Task: estimate the r2SCAN result for a (100)-oriented PbFCl-type YOCl surface (7.7 Å slab).
Answer: mean nearest-neighbour (NN) spacing 2.415 Å, slab thickness between the outermost nuclei 6.673 Å and minimum atomic pair distance r_min 2.188 Å